Simulation summary

Formula & Symmetry & Method & Cohesive energy by diffusion Monte Carlo [eV per atom] \\
\hline
tetragonal PbTiO3 & P4mm & diffusion Monte Carlo on cohesion (with LDA's fixed nodes) & 5.56 \\